In-site Sn (Sn_In) in trigonal InGa3Se4 (space group P3m1, No. 156) (site fraction 1/4) was studied in MACE-MPA-0+D3(BJ) (machine-learned potential), where its energy of substitution equals 0.22 eV.

Within PET-OMAD-S (machine-learned potential), Zn-site In (In_Zn) in rhombohedral PdZnAl4 (space group R-3m, No. 166) (site fraction 1/4) is found to have an energy of substitution of 0.66 eV.

Zr substituting for Hf in 1T-HfSe2 (space group P-3m1) (1 in 9) was studied in PET-OMat-S+D3(BJ) (machine-learned potential), where its energy of substitution equals -0.01 eV.

As substituting for Si (site 3 of 3) in CSi7 (space group R3) (1 in 28) was studied in SevenNet-l3i5 (machine-learned potential), where its energy of substitution equals -0.01 eV.